{"compound": "(511) Cu₁₃Ga₂ surface", "space_group": "No. 12", "method": "r2SCAN meta-GGA", "surface energy σ [J m⁻²]": 1.4}
{"compound": "(110) Mg₂Ir₆B surface", "space_group": "No. 225", "method": "r2SCAN meta-GGA", "surface energy σ [J m⁻²]": 2.2}
{"compound": "(100) Fe₃Au surface", "space_group": "No. 123", "method": "r2SCAN meta-GGA", "surface energy σ [J m⁻²]": 1.9}
{"compound": "(102) ZrMoN₂ surface", "space_group": "No. 62", "method": "r2SCAN meta-GGA", "surface energy σ [J m⁻²]": 2.1}
{"compound": "La2Ru", "space_group": "Pnma", "system": "(010) surface", "method": "r2SCAN meta-GGA", "surface energy σ [J m⁻²]": 0.8}
{"compound": "(112) MnFePd₆ surface", "space_group": "No. 123", "method": "r2SCAN meta-GGA", "surface energy σ [J m⁻²]": 1.6}
{"compound": "(011) Ni₂GaAs surface", "space_group": "No. 14", "system": "spin-unpolarized", "method": "r2SCAN meta-GGA", "surface energy σ [J m⁻²]": 1.2}
{"compound": "(102̄) YSb₃S₆ surface", "space_group": "No. 11", "method": "r2SCAN+rVV10", "surface energy σ [J m⁻²]": 0.3}
{"compound": "(213) cadmium tin phosphide chalcopyrite surface", "method": "r2SCAN+rVV10", "remark": "may be polar", "surface energy σ [J m⁻²]": 1.0}
{"compound": "Zn2VO4", "space_group": "Imma", "system": "(110) surface", "method": "r2SCAN meta-GGA", "surface energy σ [J m⁻²]": 1.0}
{"compound": "(001) Hf₃Co₄Ge₂Si₂ surface", "space_group": "No. 71", "method": "r2SCAN meta-GGA", "surface energy σ [J m⁻²]": 1.9}
{"compound": "(104) TbRh₂Ge₂ surface", "space_group": "No. 139", "method": "r2SCAN meta-GGA", "surface energy σ [J m⁻²]": 1.4}
{"compound": "niobium arsenide (NbAs)", "space_group": "No. 109", "system": "(114) facet", "method": "r2SCAN meta-GGA", "surface energy σ [J m⁻²]": 2.0}
{"compound": "(201̄) MnCoSi₂ surface", "space_group": "No. 4", "system": "spin-unpolarized", "method": "GGA-PBEsol", "surface energy σ [J m⁻²]": 2.6}
{"compound": "(101) Co₃Ga₂Ge₂ surface", "space_group": "No. 71", "method": "r2SCAN meta-GGA", "surface energy σ [J m⁻²]": 1.2}
{"compound": "(112̄0) ordered BeSe₀.₅S₀.₅ surface", "space_group": "No. 160", "method": "r2SCAN meta-GGA", "surface energy σ [J m⁻²]": 0.6}